Simulation summary

When the neutral oxygen interstitial in cubic InN (In-rich environment, 32 atoms per supercell) is calculated with LDA (remark: doubtful: it includes the strain energy of another functional's geometry), the E$_f$ is 0.30 eV. We ran r2SCAN on indium-site tin in a sheet of InSe (site fraction 1/24) and found that its work function is 4.47 eV. When a (100) slab of Ni$_2$CoSi$_6$ (#71) (7.6 Å thick film) is calculated with PBEsol, the work function is 4.97 eV. When Al$_3$S$_4$ (#227) is calculated with PBEsol (remark: doubtful), the average DOS within approximately ±0.4 eV of the Fermi level is 0.223 states/eV per atom. When the (11-20) surface of Li2CuAlAs2 (R3m) (4.1 Å film) is calculated with PBEsol, the CBM depth below vacuum is 2.74 eV. We ran PET-MAD-S 1.6 (machine-learned potential) on the (11-20) surface of WC-type TaC (P-6m2) (6.0 Å film) and found that its E$_{surf}$ is 2.79 J m⁻². As measured, TaC (phase not stated) has a mean surface energy of 1.29 J/m² (1373 K). When the (100) surface of orthorhombic YMnO3 (Pnma) (8.4 Å film) is calculated with PBEsol, the VBM depth below vacuum is 4.16 eV. When Mn$_2$SbPSe$_6$ (#146) is calculated with r2SCAN, the magnetization M is 0.80 μB per atom. When a (11$\bar{2}$0) slab of Al$_2$CTe (#160) (12.7 Å thick film) is calculated with PBE+D3(BJ) (remark: doubtful: it includes the strain energy of another functional's geometry), the E$_{surf}$ is 0.57 J m⁻². We ran PBEsol on a neutral In vacancy (4-fold site) in In2CS (R3m) (28-atom cell, from the pure elements) and found that its E$_f$ is 2.43 eV. We ran MACE-MPA-0 (machine-learned potential) on a (010) slab of Zn$_2$CdMgTe$_4$ (#8) (6.6 Å thick film) and found that its E$_{surf}$ is 0.22 J m⁻². We ran PBE on a (010) slab of LiBC$_5$ (#38) (7.6 Å thick film) and found that its calculated lowest direct band-gap energy E$_{dir}$ is 1.601 eV. We ran r²SCAN+rVV10 on ordered Hf$_{0.5}$Ti$_{0.5}$Si$_2$ (#6) and found that its average DOS within approximately ±0.4 eV of the Fermi level is 0.241 states/eV per atom. When aluminum-site germanium in a sheet of AlN (site fraction 1/16) is calculated with SCAN (remark: doubtful: the k-mesh, or the interpolation on it, may be too coarse), the net spin magnetic moment per cell is 0.500 Bohr magnetons and the highest spin magnetic moment among all atomic sites is 0.038 Bohr magnetons. We ran LDA on a (100) slab of GaMnNi$_2$ (#139) (7.5 Å thick film) and found that its magnetization M is 1.07 μB per atom. We ran r2SCAN on a (11$\bar{2}$0) slab of WC-type TaN (5.9 Å thick film) and found that its work function is 4.54 eV. Experimentally, TaN (phase not stated) has a work function of 4.3 eV (film, approximate, gate metal). When selenium-site arsenic (10-fold site) in Y$_2$Se$_2$HI (#25) (site fraction 1/8) is calculated with PBEsol (remark: doubtful), the substitutional energy is 2.05 eV. When YLaO$_3$ (#164) is calculated with HSE06, the calculated band gap E$_g$ is 5.14 eV. When a (100) slab of RuWO$_4$ (#65) (13.5 Å thick film) is calculated with PBEsol, the mean NN distance is 1.917 angstrom, the slab thickness between the outermost nuclei is 13.38 angstrom and the minimum atomic pair distance r$_{min}$ is 1.795 angstrom. When the (010) surface of Nb2WMo (Cmmm) (6.8 Å film) is calculated with r2SCAN, the work function is 4.74 eV. When SnHfO4 (Cmmm) is calculated with PBEsol, the cell length a is 6.774 angstrom, the cell length b is 6.825 angstrom and the cell length c is 3.195 angstrom. We ran PBE on the (0 0 1) face of LuNi4P2 (#136) (8.9 Å film) and found that its work function is 4.20 eV. We ran LDA on a (100) slab of α-NaN$_3$ (8.9 Å thick film) and found that its CBM depth below vacuum is 1.80 eV. We ran r2SCAN on the neutral nickel vacancy (site 2 of 2) in NiPdGeSi (#6) (vs. pure elements, 32 atoms/cell) (remark: doubtful: it includes the strain energy of another functional's geometry) and found that its E$_f$ is 1.36 eV.